First-principles data

Q: What does RPBE give for the (11-20) surface of ScTaC2 (R-3m) (9.5 Å film)?
A: The density of states within about 0.2 eV of the Fermi energy is 0.274 states/eV per atom.

Task: estimate the PBE result for a neutral antimony vacancy in PbSb2O6 (P-31m) (27-atom cell) (remark: doubtful).
Answer: total spin magnetic moment of the cell 0.333 μB and maximum local spin moment 0.041 μB

Task: estimate the PBE result for CoRu3 (Pm-3m).
Answer: density of states within about 0.4 eV of the Fermi energy 1.186 states/eV per atom, direction-averaged ωp 8.201 eV, (ρλ)_avg over directions 4.702 10⁻¹⁶ Ω m² and mixing enthalpy (reference states: Co and Ru, both in space group Fm-3m) 61.02 meV per atom

Task: estimate the PET-OMAD-S (machine-learned potential) result for Li substituting for Ag (site 4 of 4) in Ag9In2Sn (P2/m) (1 in 18).
Answer: substitutional energy -0.77 eV

Q: What does PBE give for the (11-20) surface of RuCoAl4 (R-3m) (8.1 Å film)?
A: The γ_surf is 1.47 J m⁻².

Task: estimate the revTPSS result for Mn4Ru2SiGe (P-4m2) (remark: doubtful).
Answer: total magnetic moment per atom 0.50 Bohr magnetons per atom

Task: estimate the PET-OMat-S (machine-learned potential) result for Pd4SiGe3 (P2_1/m).
Answer: ΔHf -0.46 eV atom⁻¹

Task: estimate the HSE06 result for SnGeO4 (P2_1/c).
Answer: computed direct gap Eg,dir 2.898 eV

Q: What does WC give for SrCa2PbO (P4/mmm)?
A: The maximum zone-centre phonon frequency ω_max of the modelled cell is 316.8 cm⁻¹.

Q: What does PBEsol give for the (010) surface of Sc2TaNbO8 (Cmmm) (10.4 Å film)?
A: The electron affinity (EA) is 5.14 eV.

Task: estimate the rSCAN result for a neutral selenium antisite on the tellurium site in a sheet of Bi2Se2Te (35-atom cell).
Answer: valence band maximum below the vacuum level 6.26 eV

Q: What does AM05 give for a sheet of In4Se2TeS?
A: The computed E_gap is 1.40 eV.

Task: estimate the PBEsol result for a neutral silicon vacancy (site 11 of 11) in GeSi11 (Cm) (36-atom cell) (remark: doubtful).
Answer: total spin magnetic moment of the cell 0.499 μB and maximum local spin moment 0.084 μB

Q: What does r2SCAN give for nitrogen incorporated on the carbon sublattice (site 1 of 3) in ZrTa5C6 (P-3m1) (1 in 24)?
A: The unit-cell parameter a is 3.179 Å, the length of lattice vector c is 15.60 Å, the average nearest-neighbor distance at the 6-coordinate dopant site is 2.284 Å and the change in average atomic volume is -0.135 %.

Q: What does LDA give for VCr (Pm-3m)?
A: The density of states within about 0.4 eV of the Fermi energy is 0.884 states/eV per atom, the direction-averaged ωp is 7.564 eV and the (ρλ)_avg over directions is 5.606 10⁻¹⁶ Ω m².

Q: What does PBE give for the (100) surface of Mg5ZnO6 (C2/m) (6.4 Å film)?
A: The valence band maximum below the vacuum level is 5.08 eV.

Task: estimate the PBE result for neutral interstitial nickel in NiAs2O6 (P-31m) (27-atom cell) (remark: doubtful: the moment doesn't fit the electron count, so bands are partly filled on this k-mesh).
Answer: total spin magnetic moment of the cell 6.219 μB and maximum local spin moment 1.393 μB

Q: What does HSE06 give for HfZrTi2O8 (Pm)?
A: The computed E_gap is 4.32 eV.

Q: What does revPBE+D3(BJ) give for tin incorporated on the gallium sublattice (next to 1 Ga and 3 Se) in InGa3Te2Se2 (P3m1) (1 in 12) (remark: doubtful: it includes the strain energy of another functional's geometry)?
A: The substitutional energy is 0.89 eV.

Task: estimate the r2SCAN result for the (110) surface of zinc-blende HgSe (F-43m) (13.0 Å film).
Answer: electron affinity (EA) 4.98 eV

Task: estimate the PBE result for WSiC2 (P3m1).
Answer: density of states within about 0.2 eV of the Fermi energy 0.266 states/eV per atom and average Fermi velocity 4.639 10⁵ m/s

Task: estimate the r2SCAN result for HfZr3Pt4Ge4 (P-43m) (remark: doubtful: it includes the strain energy of another functional's geometry).
Answer: ΔHf -1.12 eV atom⁻¹

Task: estimate the PBE result for an isolated sheet of Pb4S3O.
Answer: hole conductivity effective mass (directional harmonic mean) 0.352 m_0

Q: What does PBE give for TiMoC2 (R-3m)?
A: The ΔHf is -0.50 eV atom⁻¹.

Task: estimate the rev-vdW-DF2 result for a sheet of SnGe3AsS2Cl (Pm) (1 layer) (remark: doubtful).
Answer: electron affinity (EA) 4.23 eV

Task: estimate the PBEsol result for the (11-20) surface of K4PtPd (R-3m) (10.7 Å film).
Answer: γ_surf 0.24 J m⁻²

Task: estimate the HSE06@PBE result for a sheet of Sn2SiGeSe4S4.
Answer: computed E_gap 0.99 eV

Task: estimate the PBE+D3(BJ) result for Bi2Sb2TeS5 (Cm).
Answer: ΔHf -0.37 eV atom⁻¹

Q: What does r2SCAN+rVV10 give for a neutral sulfur vacancy (next to 6 Cd) in PbCd4S5 (C2/m) (30-atom cell, from the pure elements)?
A: The formation energy E_f is 3.55 eV.

Q: What does PBE give for Si2GeC (P-4m2) (remark: doubtful: it includes the strain energy of another functional's geometry)?
A: The energy of mixing ΔE_mix (reference states: SiGe and SiC, both in space group F-43m) is 427.7 meV per atom.

Task: estimate the PBEsol result for the (001) surface of rock-salt NaCl (Fm-3m) (5.6 Å film).
Answer: γ_surf 0.16 J m⁻²
Experimentally, it has a surface energy of 0.3 J/m² ((001) face, extrapolated to 0 K, cleavage or contact angle).

Q: What does r2SCAN give for L12 Ag3Au (Pm-3m) (remark: doubtful: it includes the strain energy of another functional's geometry)?
A: The mixing enthalpy (reference states: Ag and Au, both in space group Fm-3m) is -58.44 meV per atom.